Calculations on alpha-beryllium chloride (Ibam, orthorhombic) with DFT (LDA) yield a mean electron mass of 0.37 electron masses.
Calculations on a 2D sheet of BiSbSnTe4 (+2% uniaxial strain in its plane, at right angles to a shortest lattice vector) with DFT-PBE yield a mean electron mass of 0.11 electron masses.
With DFT-r2SCAN, we obtain for Al4Se3S (P3m1) a mean electron mass of 0.79 electron masses.
With DFT-PBE, we obtain for Li6MnCl8 (Fm-3m) (remark: doubtful) a mean electron mass of 5.09 electron masses.
With AM05, we obtain for YInO3 (yttrium indium oxide) (R32, rhombohedral) a mean electron mass of 0.33 electron masses.
With r2SCAN+rVV10, we obtain for AlGa2N4Y (Pm, monoclinic) a mean electron mass of 0.22 electron masses.
Calculations on MoS8W3 (Imm2, orthorhombic) (+0.8% biaxial strain in the (010) plane) with GFN1-xTB (tight binding) yield a mean electron mass of 0.77 electron masses.
Calculations on delafossite silver aluminate (R-3m, rhombohedral) with DFT-PBE yield a mean electron mass of 0.47 electron masses.
With DFT-PBEsol, we obtain for MgPb3Te5Zn (Cm, monoclinic) a mean electron mass of 0.26 electron masses.
With DFT-r2SCAN, we obtain for HfTiO4 (hafnium titanate) (Pmn2_1, orthorhombic) (at 20 GPa) (remark: doubtful) a mean electron mass of 1.44 electron masses.
With DFT-PBE, we obtain for AlGa4N6Y (Cm, monoclinic) a mean electron mass of 0.22 electron masses.
With DFT-PBEsol, we obtain for GaN6Sc4Y (Cm, monoclinic) (+1% biaxial strain in the (100) plane, other dimensions held) a mean electron mass of 0.24 electron masses.
Calculations on a 2D sheet of BrO3 with DFT-PBEsol yield a mean electron mass of 2.95 electron masses.
Calculations on Ge2Hf3N8Si (Pm, monoclinic) with DFT-PBEsol yield a mean electron mass of 0.42 electron masses.
Calculations on AlB2N4Y (P3m1, trigonal) with DFT (LDA) yield a mean electron mass of 0.46 electron masses.
With DFT-PBEsol, we obtain for Ti4PdPt3Sn4 (P-43m) (on the lattice of Ti4PdPt3Ge4) a mean electron mass of 1.19 electron masses.
Calculations on Sc3In2N5 (R-3m) with DFT-PBE yield a mean electron mass of 0.62 electron masses.
Calculations on GaN2Y (P3m1, trigonal) with DFT-PBEsol yield a mean electron mass of 0.13 electron masses.
With DFT-PBEsol, we obtain for Hf2O6PbSr (P4/nbm, tetragonal) a mean electron mass of 0.89 electron masses.
With DFT-PBE, we obtain for wurtzite SnC (P63mc) (+1.5% biaxial strain in the (0001) plane) a mean electron mass of 0.07 electron masses.
With DFT (LDA), we obtain for SrGa2Se4 (strontium selenogallate) (Cccm, orthorhombic) (+1.2% biaxial strain in the (010) plane) a mean electron mass of 0.35 electron masses.
Calculations on O6Sc2SrZr (R32, rhombohedral) with DFT-PBEsol yield a mean electron mass of 0.69 electron masses.
Calculations on layered LCO (R-3m, rhombohedral) with AM05 yield a mean electron mass of 1.53 electron masses.
Calculations on AlAsIn3P3 (P3m1, trigonal) (+0.75% uniaxial strain along [0001]) with DFT-PBEsol yield a mean electron mass of 0.06 electron masses.